Simulation summary

crystal & case & theory & remark & energetically favored charge state with the Fermi level at the top of the valence band of amorphous InGaZnO$_{4}$ [e] & q at E$_{F}$ = E$_{CBM}$ of amorphous InGaZnO$_{4}$ [e] \\
\hline
near-interface Cu_Ga plus H in an a-SiO$_{2}$/a-InGaZnO$_{4}$ stack & in the amorphous InGaZnO$_{4}$, 2.8 Å away from interface 1 & r²SCAN & one site in one model; shallow levels aren't counted & 1 & 0.00 \\